First-principles data

[ωB97M-V//ωB97X-D3(BJ)] the gas-phase dissociation Se(NH2)(NHtBu)⁻ → Se(NHtBu) + NH2⁻ (remark: not checked against measurements; the ion is at best metastable): energy of dissociation at 0 K = 1.34 eV
[BEEF-vdW on rev-vdW-DF2 geometries] bare Cu(100) surface, ordered monolayer of the sulfonic acid C10H5F17O3S (R-SO3H → RSO3* + ½ H2, R = 1H,1H,2H,2H-perfluorodecyl), 3.16 molecules per nm², 1 per cell (remark: not checked against measurements): ΔE_rxn per molecule (vs uncoated surface + gas, negative if favourable) = -1.88 eV, Φ_bare = 4.73 eV
[r²SCAN] boron nitride (BN) (P6_3mc, #186), wurtzite structure, in shear on (0001) along [2-1-10], other stresses relaxed: elastic strain energy per atom at a shear strain of 1.4% = 1.3 meV/atom, elastic strain energy per atom at a shear strain of 3.5% = 7.9 meV/atom, elastic strain energy per atom at a shear strain of 7% = 31.3 meV/atom, elastic strain energy per atom at a shear strain of 10.5% = 69.9 meV/atom, elastic strain energy per atom at a shear strain of 14% = 122.6 meV/atom, elastic strain energy per atom at a shear strain of 17.5% = 188.5 meV/atom
[B3LYP-D4/C-PCM] Si–O bond-breaking reaction between H2O and the organosilicate low-k model compound Si(CH3)(OH)2-OSiH3 in the aqueous phase, no further explicit waters, etchant at 1 mol/L, associative path (remark: this method missed its lab check): Gibbs energy change at 25 °C on going from the structure at the foot of the ωB97M-V barrier to the one at its top = 160.5 kJ/mol